Computed values

- Nb8In (space group I4/mmm), (100) facet, 14.7 Å thick film: HSE06 work function 3.84 eV
- NbMo4 (space group I4/m), (101) facet, 8.6 Å thick film: HISS work function 3.74 eV
- Hf3Zr3AuSb2 (space group P-62m), (10-10) facet, 20.0 Å thick film: EV93 work function 3.55 eV
- Fr2WBr6 (space group Fm-3m), (111) facet, 12.3 Å thick film: BEEF-vdW work function 4.23 eV
- Sr2AuCu (space group P21/m), (100) facet, 11.5 Å thick film: vdW-DF work function 2.10 eV
- CaY4Rh5 (space group P4/mmm), (110) surface, 9.6 Å film: HSE12s work function 3.45 eV
- SrIrIn2, (001) surface slab, with a thickness of about 8 Å: PBEsol work function 3.76 eV
- LuCuIn (space group P-62m), (10-10) facet, 18.9 Å thick film: BEEF-vdW work function 3.70 eV
- MoVS4, As substituting for S (next to 2 Mo and 1 V) in a sheet, 1 in 24: HISS (remark: doubtful) work function 6.26 eV
- WPt5 (space group Cmmm), (010) surface, 5.9 Å film: HSE06 work function 5.03 eV
- Mg3PtAu2 (space group P4/mmm), (101) facet, 9.1 Å thick film: HSE06 work function 3.78 eV
- Cu5In (space group P-62m), (10-10) facet, 4.0 Å thick film: r2SCAN work function 4.32 eV
- MgPd2 (space group Pnma), (001) facet, 4.1 Å thick film: r²SCAN+SOC work function 4.00 eV
- CaMgIn (space group Pnma), (100) facet, 7.7 Å thick film: AM05 work function 2.41 eV
- Ta5W2 (space group R-3m), (0001) facet, 13.0 Å thick film: BEEF-vdW work function 4.00 eV
- Cu8Sb, (110) film, about 11 Å thick: HSE06 work function 4.38 eV
- D011 NiAl3, (001) facet, 4.8 Å thick film: PBEsol (remark: doubtful) work function 4.38 eV
- Hf5In (space group P-62m), (10-10) facet, 18.8 Å thick film: HSE06 work function 3.10 eV
- MgRuCoSi (space group F-43m), (110) facet, 6.2 Å thick film: PBEsol work function 4.27 eV
- Ba4Ag2N (space group P21/m), (010) facet, 11.5 Å thick film: r2SCAN (remark: doubtful: the cells may differ in a second way, such as a distortion that only some of them made, so their differences needn't come from the stated change) work function 2.15 eV
- MgYPdAg (space group F-43m), (110) facet, 21.6 Å thick film: v2-sregTM work function 3.45 eV
- Co2Ni8Zn (space group C2/m), (100) facet, 6.1 Å thick film: PBEsol+SOC work function 4.60 eV
- L12 TbTl3, (111) facet, 5.4 Å thick film: LDA+U (remark: not the ground state) work function 3.86 eV
- CoPt3 (space group Pmmm), (110) facet, 8.8 Å thick film: LDA work function 5.84 eV
- Pd8Al2Sb (space group C2/m), (100) facet, 13.2 Å thick film: BEEF-vdW work function 4.69 eV
- Sc4Ru3Si (space group P4/mmm), (110) facet, 4.6 Å thick film: optB88-vdW work function 4.51 eV
- AgZnTe2 (space group I-42d), (110) facet, 8.8 Å thick film: PBEsol+D3 work function 5.36 eV
- AgCu (space group P4/nmm), (100) facet, 8.5 Å thick film: r²SCAN+D3(BJ) work function 4.26 eV
- ZrMnPt2 (space group I4/mmm), (100) facet, 6.0 Å thick film: HSE06 work function 4.10 eV
- Co2PdNi3 (space group C2/m), (010) surface, 11.4 Å film: r2SCAN work function 4.31 eV
- Rh3Cu (space group P-6m2), (11-20) surface, 8.0 Å film: HSE12 work function 4.45 eV
- Zr4CoPd (space group P4/mcc), (101) surface, 4.1 Å film: PBEsol work function 3.65 eV